First-principles data

r2SCAN gives full-Heusler Rh2MnSb (space group Fm-3m) a Rh–Mn nearest-neighbor distance of 2.72 angstrom and a Rh–Sb nearest-neighbor distance of 2.72 angstrom.

r2SCAN+rVV10 gives AsBr5Cl6 (space group P-1) an As–Cl nearest-neighbor distance of 2.22 angstrom and a dNN(Br–Br) of 2.42 angstrom.

r2SCAN predicts that Co4Hf4Ge7 (space group I4/mmm) has a Co–Ge nearest-neighbor distance of 2.41 angstrom, a dNN(Ge–Ge) of 2.46 angstrom and a Hf–Ge nearest-neighbor distance of 2.71 angstrom.

r2SCAN gives Au4Cu3Ni (space group Pmmm) a Cu–Au nearest-neighbor distance of 2.65 angstrom and a Ni–Au nearest-neighbor distance of 2.66 angstrom.

r2SCAN gives IrFeNpU (space group F-43m) a Fe–Ir nearest-neighbor distance of 2.80 angstrom, a Np–Fe nearest-neighbor distance of 2.80 angstrom and a U–Np nearest-neighbor distance of 2.80 angstrom.

r2SCAN+U predicts that Cu2CeTlF8 (space group I422) has a Cu–F nearest-neighbor distance of 1.90 angstrom, a Ce–F nearest-neighbor distance of 2.38 angstrom and a Tl–F nearest-neighbor distance of 2.78 angstrom.

r2SCAN+rVV10 gives C16H9MnO6 (space group P-1) a H–O nearest-neighbor distance of 1.02 angstrom, a H–C nearest-neighbor distance of 1.08 angstrom, a C–O nearest-neighbor distance of 1.15 angstrom, a dNN(C–C) of 1.38 angstrom and a Mn–C nearest-neighbor distance of 1.77 angstrom.

r2SCAN predicts that AgCa (space group Pnma) has a dNN(Ag–Ag) of 2.85 angstrom and a Ca–Ag nearest-neighbor distance of 3.16 angstrom.

r2SCAN predicts that Li2MoO3(TeO3) (space group P21/c) has a Mo–O nearest-neighbor distance of 1.74 angstrom, a Te–O nearest-neighbor distance of 1.87 angstrom and a Li–O nearest-neighbor distance of 1.93 angstrom.

r2SCAN+rVV10 predicts that C10H13CuN3O6 (space group P-1) has a H–O nearest-neighbor distance of 0.98 angstrom, a N–H nearest-neighbor distance of 1.02 angstrom, a H–C nearest-neighbor distance of 1.08 angstrom, a C–O nearest-neighbor distance of 1.25 angstrom, a N–C nearest-neighbor distance of 1.28 angstrom and a dNN(C–C) of 1.38 angstrom.

r2SCAN gives TlLi2K3F9 (space group P-3m1) a Li–F nearest-neighbor distance of 1.94 angstrom, a Tl–F nearest-neighbor distance of 2.15 angstrom and a K–F nearest-neighbor distance of 2.79 angstrom.

r2SCAN+rVV10 gives InRb6As3 (space group P2_1/m) an In–As nearest-neighbor distance of 2.57 angstrom, a dNN(Rb–Rb) of 3.40 angstrom and a Rb–As nearest-neighbor distance of 3.42 angstrom.

r2SCAN+U+rVV10 predicts that Cs2VCl6 (space group I4/mmm) has a V–Cl nearest-neighbor distance of 2.32 angstrom and a Cs–Cl nearest-neighbor distance of 3.56 angstrom.

r2SCAN gives TiCu3NaS4 (space group P-43m) a Ti–S nearest-neighbor distance of 2.25 angstrom, a Cu–S nearest-neighbor distance of 2.38 angstrom and a Na–S nearest-neighbor distance of 2.61 angstrom.

r2SCAN predicts that Al2RhTi3N (space group Fd-3m) has a Ti–N nearest-neighbor distance of 2.13 angstrom and a Rh–Al nearest-neighbor distance of 2.49 angstrom.

r2SCAN+U predicts that Mo2Y5O12 (space group P2_1/m) has a Mo–O nearest-neighbor distance of 1.88 angstrom and an Y–O nearest-neighbor distance of 2.21 angstrom.